DFT results

| Compound | Symmetry | Case | Method | Remark | Result |
|---|---|---|---|---|---|
| U2O2Te | I4/mmm, no. 139 | - | PBEsol | - | max. atomic spin moment ms 2.037 μ_B |
| SnIn2AgSr(100) slab | I4mm, no. 107 | 6.9 Å slab | PBEsol | - | average nearest-neighbor distance 2.905 angstrom; film thickness measured between the outermost atomic centers 5.272 angstrom; shortest interatomic distance 2.720 angstrom |
| Sn5La8Te | I-4, no. 82 | neutral tin-on-lanthanum antisite (site 1 of 2), simulation box of 28 atoms | r2SCAN | - | DOS within ~0.4 eV of EF 0.664 states/eV per atom |
| NaBS2 (sodium metathioborate) | R-3c, no. 167 | arsenic incorporated on the sulfur sublattice (2-fold site), 1 out of 24 | r2SCAN+D3(BJ) | - | energy of substitution 2.82 eV |
| UNCl (uranium nitride chloride) | P4/nmm, no. 129 | - | PBEsol+U | - | magnetic moment 0.67 Bohr magnetons per atom |
| NiPt4La | P6/mmm, no. 191 | - | PBEsol | - | DOS within ~0.4 eV of EF 0.768 states/eV per atom; shear modulus (VRH average) 83.44 GPa; Hill-averaged Young's modulus 219.5 GPa; elastic tensor component C11 303.7 GPa; elastic tensor component C12 146.9 GPa; elastic tensor component C13 135.7 GPa |
| InPt9TiHf | I4/mmm, no. 139 | - | PET-OMAD-S (machine-learned potential) | - | compression modulus 221 GPa |
| TaNbSn | I4mm | (100) surface, 5.3 Å film | LDA | doubtful: it includes the strain energy of another functional's geometry | surface energy γ 2.43 J/m2 |
| Cu5CoY6 | C2/m, no. 12 | lithium incorporated on the copper sublattice (site 2 of 3), 1 out of 10 | r2SCAN | - | DOS within ~0.4 eV of EF 0.668 states/eV per atom |
| GaAu2Sb | I-42d, no. 122 | - | optB86b-vdW | - | calculated E_gap 0.00 eV |
| ReUB4(010) slab | Cmmm, no. 65 | 13.9 Å slab | r2SCAN | - | DOS within ~0.2 eV of EF 0.614 states/eV per atom |
| RhPtSi | F-43m | Fe substituting for Pt, 1 in 8 | r2SCAN+rVV10 | - | energy of substitution 1.61 eV |
| InNi3C | R-3m, no. 166 | chlorine incorporated on the carbon sublattice, 1 out of 7 | HSE06 | - | DOS within ~0.4 eV of EF 0.259 states/eV per atom |
| Sn4Au19W | R3, no. 146 | - | PBEsol | - | DOS within ~0.4 eV of EF 0.388 states/eV per atom |
| Ir2CaSrSi2 | P4mm, no. 99 | neutral strontium vacancy, simulation box of 24 atoms | r2SCAN | - | mean outward relaxation of the nearest neighbours around the defect -0.009 angstrom; maximum atomic displacement in the host lattice 0.050 angstrom |
| Ca2SF2(11-20) slab | P-3m1, no. 164 | 9.7 Å slab | HISS | - | calculated smallest direct gap 4.315 eV |